formula; symmetry; system; method; remark; theoretical widest gap near the Fermi level [eV]; net spin moment of the cell [μB]; largest spin moment on one atom [μB]
tin zinc selenide SnZnSe2; #59; neutral oxygen interstitial defect, 32 atoms/cell; HSE06; doubtful: a hybrid seldom loses a moment, so this one has probably kept a false state from its start; 0.660; 0.000; 0.000